First-principles data

- adsorbate-free Ge(001)-(2×1), reaction Al (adatom) + Ge (top layer) → Al (top layer) + Ge (adatom) (an adatom's exchange into the top layer), 2.56 nm² simulation cell: transition-state theory on HSE06-D3(BJ)//r2SCAN+rVV10 (remark: not checked against measurements) log10[k(300 °C)/s⁻¹] 7.4, log10[k(400 °C)/s⁻¹] 8.2, log10[k(500 °C)/s⁻¹] 8.8